Calculated properties

When Mg3IrSi3 in C2/m is calculated with r2SCAN, the closest Si–Si contact distance is 2.36 Å, the closest Ir–Si contact distance is 2.39 Å, the closest Mg–Si contact distance is 2.72 Å and the closest Mg–Ir contact distance is 2.76 Å.